r2SCAN run on YCuOSe (P4/nmm) finished: Fröhlich binding energy for holes = 68 meV, electron polaron binding energy (Fröhlich model) = 35 meV